Simulation summary

When intermetallic RhPt2Zn (space group Cmmm, #65) (under biaxial strain of -4.5% in the (001) plane) is calculated with DFT-HSE06, the average Fermi velocity is 5.682 10⁵ m/s, the E_strain is 74.93 meV/atom and the mean in-plane normal stress in the tension-positive convention is -19.55 GPa.

When anti-CdI2-type Ta2C (under biaxial strain of -0.8% in the (11-20) plane) is calculated with DFT-HSE06 (remark: doubtful), the average Fermi velocity is 4.844 10⁵ m/s.

We ran DFT-PBEsol on intermetallic NbGa (space group Cmcm, #63) (under biaxial strain of -1% in the (010) plane) and found that its average Fermi velocity is 4.608 10⁵ m/s, its E_strain is 3.424 meV/atom and its mean in-plane normal stress in the tension-positive convention is -3.416 GPa.

We ran DFT-PBEsol on BaSrPdSi (space group R3m) (remark: doubtful) and found that its average Fermi velocity is 2.822 10⁵ m/s.

When intermetallic TiTaWAl (space group F-43m, #216) is calculated with rSCAN (remark: doubtful), the average Fermi velocity is 1.873 10⁵ m/s.

When Zr3Te (space group Pm-3m) (on the lattice of Ti3Te) is calculated with DFT-PBEsol (remark: doubtful), the average Fermi velocity is 4.265 10⁵ m/s.

We ran DFT-PBEsol on intermetallic TiPtNiZn (space group I-4m2, #119) (-2.25% strain along [100], no Poisson relaxation) and found that its average Fermi velocity is 1.531 10⁵ m/s, its E_strain is 4.934 meV/atom and its uniaxial stress (tension positive) is -5.479 GPa.

When LiMg (space group P-6m2) is calculated with AM05 (remark: doubtful), the average Fermi velocity is 8.266 10⁵ m/s.

We ran BLYP on intermetallic CaPtLi2 (space group P4/mmm, #123) (lattice parameters set to CaPtAu2 values) (remark: doubtful) and found that its average Fermi velocity is 5.118 10⁵ m/s.

We ran LAK on intermetallic TaMoW2 (space group Fm-3m, #225) (lattice parameters set to TaNbW2 values) (remark: doubtful) and found that its average Fermi velocity is 7.575 10⁵ m/s.

We ran optB88-vdW on intermetallic TiPd (space group P4/nmm, #129) and found that its average Fermi velocity is 2.605 10⁵ m/s.

We ran DFT (LDA) on intermetallic TiAu2In (space group Fm-3m, #225) and found that its average Fermi velocity is 3.906 10⁵ m/s.

We ran r²SCAN+SOC on Ag3Si (silver silicide) (space group Cmmm, #65) (remark: doubtful) and found that its average Fermi velocity is 9.507 10⁵ m/s.

We ran DFT-PBEsol on intermetallic Y2NiMg (space group P4/mmm, #123) (lattice parameters set to Y2NiZn values) (remark: doubtful) and found that its average Fermi velocity is 3.808 10⁵ m/s.

When intermetallic Ba2IrCu (space group R3m, #160) is calculated with mBEEF (remark: doubtful), the average Fermi velocity is 2.775 10⁵ m/s.

We ran WC+SOC on LaPt3 (space group Pm-3m) (on the lattice of LaSn3) (remark: doubtful) and found that its average Fermi velocity is 2.614 10⁵ m/s.

We ran DFT-r2SCAN on intermetallic PtAg3 (space group Pm-3m, #221) (at 2 GPa) and found that its average Fermi velocity is 9.442 10⁵ m/s.

When intermetallic SrPb2Bi (space group P4/mmm, #123) (under biaxial strain of +1.6% in the (110) plane) is calculated with DFT (LDA), the average Fermi velocity is 6.346 10⁵ m/s, the E_strain is 3.945 meV/atom and the mean in-plane normal stress in the tension-positive convention is 1.344 GPa.

When Pt3Al (space group P-6m2) (on the lattice of Au3Al) is calculated with DFT-r2SCAN (remark: doubtful), the average Fermi velocity is 5.978 10⁵ m/s.

We ran DFT-PBEsol on intermetallic MgScSn2 (space group P4/mmm, #123) (remark: doubtful) and found that its average Fermi velocity is 6.067 10⁵ m/s.

We ran OFR2 on BaSr2Zn (space group P4mm) (remark: doubtful) and found that its average Fermi velocity is 2.753 10⁵ m/s.

We ran BEEF-vdW on Nb3Pd (space group Cmmm) and found that its average Fermi velocity is 4.341 10⁵ m/s, its orientationally averaged unscreened plasma frequency is 5.710 eV, its orientationally averaged ρλ figure of merit is 8.323 10⁻¹⁶ Ω m² and its energy difference ΔE with respect to the Pm-3n phase is -33.54 meV/atom.

When BaCa2Mg (space group Fm-3m) is calculated with vdW-DF3-opt2 (remark: doubtful), the average Fermi velocity is 3.207 10⁵ m/s.

When L12 Pt3V (-2% [111] uniaxial strain) is calculated with DFT-PBEsol (remark: doubtful), the average Fermi velocity is 2.530 10⁵ m/s.

When intermetallic BaSr (space group P63/mmc, #194) is calculated with MS-B86bl (remark: doubtful), the average Fermi velocity is 2.220 10⁵ m/s.

When intermetallic Ba2AgGa (space group R3m, #160) is calculated with r²SCAN+rVV10 (remark: doubtful), the average Fermi velocity is 2.874 10⁵ m/s.

When NbPdGe (space group P-6m2) is calculated with DFT (LDA) (remark: doubtful), the average Fermi velocity is 3.104 10⁵ m/s.

We ran HISS on IrPt (space group P4/mmm) (remark: doubtful) and found that its average Fermi velocity is 5.518 10⁵ m/s.

We ran SCAN+rVV10 on intermetallic Mg2PtAg (space group P4/mmm, #123) and found that its average Fermi velocity is 8.932 10⁵ m/s.

When alpha-VIr (space group Cmmm) (-1.5% uniaxial strain along [100]) is calculated with SG4, the average Fermi velocity is 2.631 10⁵ m/s, the E_strain is 2.725 meV/atom and the uniaxial stress (tension positive) is -4.559 GPa.

When L12 CrPt3 (space group Pm-3m) is calculated with AM05 (remark: doubtful), the average Fermi velocity is 2.990 10⁵ m/s.

When intermetallic BaCa2Al (space group P4/mmm, #123) (lattice parameters set to BaCa2Mg values) is calculated with HISS+SOC, the average Fermi velocity is 3.695 10⁵ m/s.